rutile SnO2 in #136, F-for-O substitution neighboring an In-for-Sn substitution, charge +1, spin 1/2, about Cs symmetry, nucleus: O with 2 Sn at 2.17 to 2.18 Å and 1 In at 2.29 Å, with the most spin by r2SCAN on HSE06 geometries → quadrupolar coupling constant χ of oxygen-17 -8.42 MHz, integrated spin magnetization in the atom's Voronoi volume 0.671 electrons